crystal	system	method	remark	Zn 2p BE shift vs. mean Zn BE of the defect-free film [eV]
amorphous InGaZnO4 (cooled at 270 K/ps)	Zn atom (neighbours O at 1.92, 1.94 and 2.00 Å; H at 1.62 Å; nearest metal Ga at 2.98 Å; 1.62 Å from the defect) at interstitial H (charge -1; as H on metal; nearest metals Zn at 1.6 Å, In at 1.8 Å, Ga at 2.5 Å, Zn at 3.0 Å and In at 3.2 Å)	r²SCAN ΔSCF	not checked against measurements; a learned potential made the glass; usually not the lowest form at this charge; without the cell's charged background, about 0.2 eV higher per unit of positive charge	0.07
amorphous In-Zn-O with In:Zn = 1:3	Zn atom (with a share of the trapped electrons; neighbours O at 1.98, 2.04 and 2.07 Å; nearest metal Zn at 2.60 Å; 1.79 Å from the defect) at an O vacancy (charge 0; the missing O was bonded to 1 In and 3 Zn; nearest metals Zn at 1.8 Å, Zn at 1.8 Å, Zn at 1.8 Å, In at 2.2 Å and Zn at 3.1 Å)	HSE06 ΔSCF on r²SCAN geometries	not checked against measurements; a learned potential made the glass; includes a lasting rearrangement of the glass	0.10
amorphous Ga-Zn oxide (Ga:Zn = 1:5)	Zn atom (with a share of the trapped electrons; neighbours O at 1.88 and 2.07 Å; nearest metal Zn at 2.54 Å; 4.51 Å from the defect) at interstitial H (charge -1; as a hydroxyl; nearest metals Zn at 2.4 Å, Zn at 2.4 Å, Zn at 2.6 Å, Zn at 2.6 Å and Zn at 3.3 Å)	HSE06 ΔSCF on r²SCAN geometries	not checked against measurements; a learned potential made the glass; it may ionize in a larger cell; metals trap two of the electrons, and in HSE06 such forms are almost never as stable as charge +1; includes a lasting rearrangement of the glass; without the cell's charged background, about 0.2 eV higher per unit of positive charge	0.15
amorphous 2:1:1 indium-gallium-zinc oxide	Zn atom (with a share of the trapped electrons; neighbours O at 1.93, 1.95 and 2.13 Å; nearest metal In at 2.64 Å; 1.68 Å from the defect) at an O vacancy (charge 0; the missing O was bonded to 3 In and 1 Zn; nearest metals Zn at 1.7 Å, In at 2.1 Å, In at 2.1 Å, In at 2.6 Å and In at 3.5 Å)	r²SCAN ΔSCF	not checked against measurements; a learned potential made the glass	0.02